CoMoNbTi (No. 216), neutral niobium-on-cobalt antisite, calculated in a cell of 32 atoms / r2SCAN (remark: doubtful) / density of states within about 0.4 eV of the Fermi level 0.674 states/eV per atom / spin polarisation near the Fermi level 3.32 % / net spin moment of the cell 2.305 μB / largest spin moment on one atom 1.227 μB